According to PBEsol0, a Zn-for-Ga substitution (ZnGa) in Ga2S2Te (space group I41md, no. 109) (with 25% zinc) has a calculated energy gap between occupied and unoccupied states of 0.000 eV, a total spin moment per cell of 0.926 μ_B and a largest atomic spin magnetic moment of 0.419 μ_B.